compound & symmetry & functional & density of states within about 0.2 eV of the Fermi level [states/eV per atom] \\
\hline
trigonal CoNiSb4V2 & P-3m1 & GGA-PBEsol & 0.763 \\